At the MS-PBEl level, Ca4BiSeSI (I-4m2) (remark: doubtful: the cell and its end members may not have kept one structure) shows an energy of mixing from Ca4BiSe2I and Ca4BiS2I in the I4/mmm structure of -2.276 meV/atom.